Q: What does HISS give for a near-interface In vacancy at Al2O3 on cation-terminated In0.5Ga0.5As(001) (9.3 Å into the In0.5Ga0.5As from interface 2, the lower cation-terminated (001) face of In0.5Ga0.5As against Al2O3, at a site bonded to 4 As) (remark: one site in one model; one charge is only metastable; the same calculation in HSE06 missed its lab check)?
A: The ε(-2/-3) − E_VBM, In0.5Ga0.5As is 0.86 eV.

Q: What does TASK give for P vacancy near the pseudomorphic In0.5Ga0.5As/InP(001) interface (8.2 Å from interface 1 on the InP side, site with 4 In neighbors) (remark: one site in one model; the same calculation in HSE06 missed its lab check)?
A: The ε(+1/-1) − E_VBM, In0.5Ga0.5As is 0.44 eV.